First-principles data

Crystal	Space group	Method	States at the Fermi level [per eV per atom]
Ag6(PF6)F6	R-3	r2SCAN meta-GGA	0.37
Ni8Al	I4/mmm	r2SCAN meta-GGA	0.85
Br6NaRe	C2/m, no. 12	r²SCAN+rVV10	0.46
MoW	Cm, no. 8	r2SCAN meta-GGA	0.44
Hf2Ru3Si4	C2/c, no. 15	r2SCAN meta-GGA	0.34
Nb2O9ScSr3	P-3m1, no. 164	r2SCAN meta-GGA	0.23
Al4Ga4Mn4Y	I4/mmm, no. 139	r2SCAN meta-GGA	0.46
AlPt2ScSr	I-4m2, no. 119	r2SCAN meta-GGA	0.58
Ni2NbIn	Fm-3m	r2SCAN meta-GGA	0.54
CoGe3La2	Fmmm, no. 69	r2SCAN meta-GGA	0.21
Fe2Sc3Zn	P4/mmm, no. 123	r2SCAN meta-GGA	0.60
Sc2MgIr4Ga	P4/mmm	r2SCAN meta-GGA	0.31
Ba4PdTeI2	P2/m	r²SCAN+rVV10	0.51
AuCu2Zn5	Fmmm, no. 69	r2SCAN meta-GGA	0.22
AgCu4Hf	F-43m, no. 216	r2SCAN meta-GGA	0.58
IrNi4Ti	C2/m, no. 12	r2SCAN meta-GGA	0.82
AgCrIrO6	P-31c	r2SCAN meta-GGA	0.46
Cu6HfY	Pmm2, no. 25	r2SCAN meta-GGA	0.52
Gd3Sn7	Cmmm, no. 65	r2SCAN meta-GGA	0.40
Co9Y2Zr	R-3m, no. 166	r2SCAN meta-GGA	1.14
B2Ni3Zn	C2/m, no. 12	r2SCAN meta-GGA	0.31
Hg3Li	P63/mmc, no. 194	r2SCAN meta-GGA	0.27
CaPd3Zr2	P4/mmm, no. 123	r2SCAN meta-GGA	0.74
AlNb14Ta	P4/mmm, no. 123	r2SCAN meta-GGA	1.20